First-principles data

crystal	space group	case	functional	surface energy per unit area [J m-2]
EuZr3C2N2(0001) surface	R-3m	different surface termination	r2SCAN	2.8